First-principles data

Task: estimate the r2SCAN+rVV10 result for the reaction WCl5 → WCl4* + Cl* at a full inhibitor layer of butanethiol (bound by BuSH → C4H9S* + ½ H2; 6.1 per nm²) on clean (110) facet of W (surface cell area 1.48 nm²) (remark: the inhibitors move aside, over an unknown barrier).
Answer: Bader charge on the reacting Cl atom in the transition state -0.62 e